Calculated properties

| Formula | Case | Functional | Remark | Result |
|---|---|---|---|---|
| clean Ru(0001) | reaction Ru(EtCp)(dmpd) → C14H19Ru* + H* (by C-H scission; Ru(EtCp)(dmpd) = (2,4-dimethylpentadienyl)(ethylcyclopentadienyl)ruthenium) at a full inhibitor layer of butanethiol (bound by BuSH → C4H9S* + ½ H2; 5.7 per nm²), less one molecule per cell,, A = 1.57 nm² per cell | rev-vdW-DF2//r2SCAN+rVV10 | not checked against measurements | ΔE<sub>rxn</sub> (separated reactants → adsorbed products) 1.86 eV |
| Sc/W co-substituted Pca2₁ HfO<sub>2</sub> (Sc on 6.25% of cation sites, W on 3.12% of cation sites) | relaxed lattice parameters and positions (zero stress), one Hf<sub>29</sub>Sc<sub>2</sub>WO<sub>64</sub> SQS, no configurational averaging | HSE06 | not checked against measurements | lattice parameter a 5.245 Å; lattice constant b 5.024 Å; c 5.057 Å |
| CF<sub>3</sub>COOH on Si(100)-(2×1) with each dimer atom capped by a single Cl | 0.85 intact molecules per nm² | r2SCAN+rVV10 | at best metastable, as a reacted form is lower in r2SCAN+rVV10 | E<sub>def</sub>,surf 0.00 eV; E(adsorbate in adsorbed geometry) − E(relaxed free adsorbate) 0.01 eV; E<sub>int</sub> between the deformed adsorbate and surface -0.31 eV; change in nonlocal dispersion energy on adsorption -0.17 eV |
| amorphous Al<sub>2</sub>O<sub>3</sub> with 7.2 OH per square nanometre, following O-H* + MoOCl<sub>4</sub> → O-MoOCl<sub>3</sub>* + HCl | H2 adsorbed, A = 1.11 nm² per cell | optB88-vdW//r2SCAN+rVV10 | not checked against measurements; one patch of a glass that a learned potential made; the slab has a lower form | non-dissociative adsorption energy (negative if bound) -0.14 eV |
| a-InGaZnO (In:Ga:Zn = 1:3:2) | Ga atom (bonded to 4 O; 3.91 Å from the defect) at an O vacancy (charge 0; the missing O was bonded to 1 In, 1 Ga and 1 Zn; nearest metals Zn at 1.7 Å, In at 2.0 Å, Ga at 2.6 Å, Zn at 3.2 Å and Ga at 3.6 Å) | r2SCAN | not checked against measurements; a learned potential made the glass; with the core hole its sign may differ | Ga 1s binding energy shift without final-state effects, relative to the Ga average in the defect-free film 0.31 eV; ΔE<sub>B</sub>(Ga 1s, initial state) with respect to the same site in the defect-free cell 0.09 eV |
| amorphous InGaZnO4 (cooled at 3 K/ps) | O atom (bonded to 3 In and 1 Ga at 1.84 to 2.31 Å), defect-free, quenched sample 8 | r2SCAN | such values missed their lab check; a learned potential made the glass | ¹⁷O NMR quadrupolar coupling parameter C_Q 2.31 MHz; quadrupole asymmetry parameter η 0.64 |
| gaseous Sn(CF3)⁻ | triplet, anion of: (trifluoromethyl)tin | ωB97X-D3(BJ) | - | Hirshfeld partial charge on tin -0.52 e; total Hirshfeld charge of the CF₃ fragment -0.48 e; net Hirshfeld spin population at the Sn site 1.86; CF3 Hirshfeld spin population 0.14 |
| a free-standing (100) film of 2 cation layers cut from polar orthorhombic (Pca21) HfO2 | polar axis c, in-plane lattice relaxed, with areas as cut, bare | r2SCAN on r2SCAN+rVV10 geometries | not checked against measurements; the film left that phase as it relaxed, and what it became depends on the search | surface excess energy per unit area relative to the parent crystal, averaged over both sides 0.877 J/m2; E<sub>rel</sub> (reference: bulk monoclinic P21/c) 753.1 meV per cation; absolute electrostatic potential energy difference between the vacuum regions on either side of the slab 0.00 eV |
| β-phase Ga<sub>2</sub>O<sub>3</sub> (010) facet with a hydroxyl layer of 5.8 terminally bound and 5.8 bridge-bonded OH per nm² | O atom (in GaHO; bonded to H and Ga) of the adsorbed product of the step (O)2GaEt* + H2O → (O)2Ga(OH)* + C2H6 (earlier: GaEt3 binds at O-H and loses Et as C2H6, then the grafted group loses Et as C2H6 to another O-H), 0.73 nm⁻² coverage | HSE06 ΔSCF on r2SCAN+rVV10 geometries | its lab check passed, but had no case like this; the product may have lower forms | BE(O 1s) relative to E<sub>vac</sub> of the surface prior to adsorption (single-line experimental calibration) 536.14 eV; O 1s binding energy shift relative to the substrate peak 0.38 eV |
| RuO(OH) on CsCl-type RuSi(110) terminated by both Ru and Si | - | rev-vdW-DF2 | - | net Bader charge of the adsorbate -1.05 e; adsorbate-induced work function change, one adsorbate per 0.97 nm² -0.08 eV; maximum harmonic vibrational wavenumber of the adsorbate 3611 cm^-1 |
| amorphous ternary oxide containing indium and zinc in a mole ratio of 1 to 1 | Zn atom (neighbours O at 1.90, 1.95 and 2.00 Å; H at 1.69 Å; nearest metal In at 3.06 Å; 1.69 Å from the defect) at interstitial H (charge -1; as H on metal; nearest metals Zn at 1.7 Å, In at 1.8 Å, Zn at 2.5 Å, In at 2.8 Å and Zn at 3.3 Å) | r2SCAN | such values missed their lab check; a learned potential made the glass; usually not the lowest form at this charge | ⁶⁷Zn quadrupolar coupling constant C_Q -17.7 MHz; quadrupole asymmetry parameter η 0.88 |
| In-doped polar orthorhombic ZrO<sub>2</sub> (Pca2₁) with In on 6.25% of cation sites and charge-compensating vacancies on 1.56% of O sites | film orientation (001), biaxial strain 0%, alloy model: one Zr<sub>30</sub>In<sub>2</sub>O<sub>63</sub> SQS, domain state: single, tensor axes: 1 = long axis, 3 = P direction from the fluorite reference | r2SCAN+rVV10 | - | clamped-ion term e33^(0) 0.61 C m⁻²; internal-relaxation part of the piezoelectric stress coefficient e33 -1.97 C m⁻²; clamped-ion C33 422 GPa |
| molybdenum adatom on gold (111) | - | r2SCAN+rVV10 | this method missed its lab check on barriers | minimum activation energy for surface diffusion by hopping 0.059 eV; activation energy for adatom exchange with a surface atom 0.681 eV |
| α-cristobalite SiO<sub>2</sub>(101) featuring 4.9 non-geminal silanols per nm², after Cl-for-OH exchange of 4.9 per nm² | surface area of 1.63 nm² per cell | r2SCAN+rVV10 | from a provisional projection | initial-state average ICOHP of the back bonds to O left unbroken, for surface Si that gains 1 added Cl neighbours -8.98 eV; ICOHP_avg,after of retained Si–O back bonds for surface Si coordinated by 1 added Cl -8.83 eV |
| initially bare W(110), after adsorbing 10.6 Cl per nm² | removal of one surface atom as WCl(g), 0.85 nm² cell | RPBE//r2SCAN+rVV10 | not checked against measurements; an upper bound | lowest-energy removal cost among the sites examined, any ligands taken off the surface 6.86 eV |
| gas-phase reaction HfCl3(OiPr) → HfCl3(OH) + propene | - | r2SCAN-D4//PBE0-D3(BJ) | not checked against measurements | ΔrH(298 K) 82.0 kJ/mol |